r2SCAN+rVV10 predicts that a C atom (in C5HF6O2; bonded to O and 2 C, and to N of the surface) of reacted hexafluoroacetylacetone (enol) (split into C5HF6O2 (on Ga and N) and H (on N)) on bare, unpassivated (10-10) GaN (adsorption density 1.01 nm⁻²) (remark: other products may be lower) has a carbon–oxygen bond length of 1.38 angstrom, a min. C-C bond distance of 1.52 angstrom, a longest C–C bond length of 1.56 angstrom, a r(C_ads–N_surf) of 1.53 angstrom and a height above the topmost non-hydrogen atom of the adsorbate-free surface of 1.5 angstrom.
r2SCAN+rVV10 gives a C atom (in CO; bonded to O, and to Al of the surface) of reacted CO2 (split into O (on Al) and CO (on Al)) on bare Al(111) (coverage 0.91 per nm²) (remark: other products may be lower) a carbon–oxygen bond length of 1.14 angstrom, a r(C_ads–Al_surf) of 2.04 angstrom and a height above the topmost non-hydrogen atom of the adsorbate-free surface of 2.2 angstrom.
r2SCAN+rVV10 gives a C atom (bonded to O and 3 C; one of 4 alike) of intact adsorbed Hf(OtBu)4 on hydroxylated monoclinic HfO₂ (-111) facet with 2.3 terminal OH and 2.3 μ-OH groups per nm² (adsorption density 0.57 nm⁻²) a carbon–oxygen bond length of 1.48 angstrom, a min. C-C bond distance of 1.52 angstrom, a longest C–C bond length of 1.54 angstrom and a height above the topmost non-hydrogen atom of the adsorbate-free surface of 1.6 angstrom.
r2SCAN+rVV10 predicts that a C atom (in C4O4W; bonded to O and W) of the adsorbed product of the step W(CO)5* → W(CO)4* + CO* (earlier: W(CO)6 dissociates at its bond to CO) on bare (110)-oriented tantalum surface (adsorption density 0.81 nm⁻²) (remark: the product may have lower forms) has a carbon–oxygen bond length of 1.15 angstrom, a carbon–tungsten bond length of 2.01 angstrom and a height above the topmost non-hydrogen atom of the adsorbate-free surface of 3.7 angstrom.
r2SCAN+rVV10 gives a C atom (bonded to O and S, and to N of the surface) of intact adsorbed COS on bare, unpassivated (100) TiN (adsorption density 0.86 nm⁻²) a carbon–oxygen bond length of 1.28 angstrom, a carbon–sulfur bond length of 1.72 angstrom, a r(C_ads–N_surf) of 1.39 angstrom and a height above the topmost non-hydrogen atom of the adsorbate-free surface of 1.4 angstrom.
r2SCAN+rVV10 gives a C atom (bonded to O and Co, and to N of the surface; one of 2 alike) of intact adsorbed dicobalt hexacarbonyl tert-butylacetylene on pristine (0001) facet of β-phase Si₃N₄ (adsorption density 0.67 nm⁻²) (remark: the surface is metastable, as it has a lower form; partly dissociated, with a bond stretched by over 18%; at best metastable, as a reacted form is lower; a bond of the surface opens) a carbon–oxygen bond length of 1.33 angstrom, a carbon–cobalt bond length of 2.02 angstrom, a r(C_ads–N_surf) of 1.29 angstrom and a height above the topmost non-hydrogen atom of the adsorbate-free surface of 0.6 angstrom.
PBEsol at r2SCAN's lattice predicts that C on O's site next to Y on Zr's site in monoclinic ZrO2 [P21/c] (charge 0, at a 3-fold site of O, C1 symmetry) has a C–O bond length at the defect of 1.426 angstrom.
r²SCAN gives a pair made of C at the O position and Sc at the Hf position in HfZrO₄ [Pc] (orthorhombic (polar), (001) planes occupied alternately by Hf and Zr, defect charge +2, O site with CN = 3, C1 local symmetry) a shortest C–O bond length at the defect of 1.362 angstrom and a total spin magnetic moment of 1 Bohr magnetons.